Calculated properties

ωB97M-V//ωB97X-D3(BJ) predicts that gaseous TiF4(NCMe) (name: (acetonitrile)tetrafluorotitanium) (remark: not checked against measurements; unsure, as CCSD(T) disagrees) has a vertical ionization energy of 13.26 eV.